non-crystalline In-Zn oxide of metal composition In:Zn = 1:5, Zn atom (bonded to 4 O; 3.77 Å from the defect) at interstitial H (charge -1; as H on metal; nearest metals Zn at 1.7 Å, Zn at 1.7 Å, Zn at 2.1 Å, Zn at 2.6 Å and In at 3.1 Å)
functional: r2SCAN meta-GGA
remark: such values missed their lab check; a learned potential made the glass; usually not the lowest form at this charge
⁶⁷Zn quadrupolar coupling constant C_Q: 22.3 MHz
quadrupole asymmetry parameter η: 0.54